First-principles data

ordered HfSi0.75Ge0.25 (P2/m, monoclinic), at a pressure of 10 GPa by PBEsol → cell volume per atom 16.1 Å3/atom
Ag3Pd3Sn2 (Pm) by PBEsol → cell volume per atom 16.7 Å3/atom
barium titanium tin oxide (Ba2TiSnO6) (Amm2, orthorhombic), +1.6% uniaxial strain parallel to [001] by PBEsol+U → cell volume per atom 13.7 Å3/atom
gallium aluminum oxide (GaAlO3) (R3m, rhombohedral) by LDA (remark: doubtful: it relaxed to a cell whose proportions differ from the given one's by over 8%) → cell volume per atom 9.6 Å3/atom